Calculated properties

r2SCAN+U gives SnMoF$_6$ (#148) a formation energy per atom of -2.57 eV atom⁻¹.
r2SCAN+U gives NiNbCl$_6$ (#149) a formation energy per atom of -1.31 eV atom⁻¹.
DFT (PBE) gives GdPaO$_4$ (#141) a formation energy per atom of -3.67 eV atom⁻¹.
r2SCAN+U gives Li$_3$Co$_2$GaO$_6$ (#164) a formation energy per atom of -1.88 eV atom⁻¹.
r2SCAN meta-GGA predicts that aluminum phosphate (#5) has a formation energy per atom of -2.83 eV atom⁻¹. In experiments on AlPO4 (phase not stated), the formation enthalpy is -1733.8 kJ/mol (single crystal, 298 K).
r2SCAN+D4 predicts that BiGeTe3 (P21/c) has a formation energy per atom of -0.13 eV atom⁻¹.
r2SCAN+U+rVV10 predicts that Cs$_2$NaVCl$_6$ (#225) has a formation energy per atom of -2.02 eV atom⁻¹.
r2SCAN+U gives SrGdCoO$_4$ (#107) a formation energy per atom of -2.70 eV atom⁻¹.
r2SCAN meta-GGA predicts that Rb$_7$Pd$_6$PtF$_{21}$ (#148) has a formation energy per atom of -2.10 eV atom⁻¹.
r2SCAN meta-GGA gives LiCr(CO$_3$)$_2$ (#148) a formation energy per atom of -1.88 eV atom⁻¹.
optB86b-vdW gives AlAcSnBr$_8$ (#82) a formation energy per atom of -1.31 eV atom⁻¹.
r2SCAN meta-GGA gives Y6Fe16Co7 (Fm-3m) a formation energy per atom of -0.10 eV atom⁻¹.
DFT (PBE) predicts that ZrTa$_4$C$_5$ (#166) has a formation energy per atom of -0.67 eV atom⁻¹.
r2SCANh predicts that K2TeO3 (P-3) has a formation energy per atom of -1.62 eV atom⁻¹.
r2SCAN+U predicts that Ba2TiMoO6 (I4/mmm) has a formation energy per atom of -3.02 eV atom⁻¹.
HSE06 hybrid DFT gives Lu2BiO3F3 (Cm) a formation energy per atom of -3.19 eV atom⁻¹.
r2SCAN meta-GGA gives potassium superoxide (#15) a formation energy per atom of -0.89 eV atom⁻¹. When KO2 (I4/mmm) is measured, the formation enthalpy is -283 kJ/mol (298 K).
r2SCAN+U predicts that Cs2CaCoO4 (Pmn21) has a formation energy per atom of -1.79 eV atom⁻¹.
r2SCAN+rVV10 predicts that double perovskite Cs$_2$LiGdCl$_6$ has a formation energy per atom of -2.51 eV atom⁻¹.
r2SCAN+rVV10 gives RhSeCl (P63mc) a formation energy per atom of -0.76 eV atom⁻¹.
r2SCAN meta-GGA predicts that Na$_3$Fe$_5$O$_8$ (#81) has a formation energy per atom of -1.64 eV atom⁻¹.
r2SCAN meta-GGA predicts that RuTeSe (#198) has a formation energy per atom of -0.45 eV atom⁻¹.
r2SCAN meta-GGA predicts that Li$_2$SrCa$_2$O$_4$ (#194) has a formation energy per atom of -2.71 eV atom⁻¹.
DFT (PBE) predicts that Ta$_4$AlC$_3$ MAX phase has a formation energy per atom of -0.59 eV atom⁻¹.